Calculated properties

compound & symmetry & method & maximum site-projected spin moment [μB] \\
\hline
Mn$_{2}$Cs$_{3}$F$_{9}$ & P6$_{3}$/mmc, #194 & PBE+U & 3.960 \\